First-principles data

Ag1 Al1 Ge1 S3 Se1 (P1, No. 1) by DFT-HSE06 -> energy of mixing from AgAlGeSe4 and AgAlGeS4 in the I-4 structure 3.030 meV/atom